WC predicts that BaPdSeS (space group P2₁/m, No. 11) has an energy of mixing from BaPdS2 and BaPdSe2 in the Cmcm structure of 1.124 meV/atom. HSE06 predicts that Ba₂Pd₂Se₃S (space group Pm, No. 6) (remark: doubtful: it includes the strain energy of another functional's geometry) has an energy of mixing from BaPdS2 and BaPdSe2 in the Cmcm structure of 5.369 meV/atom.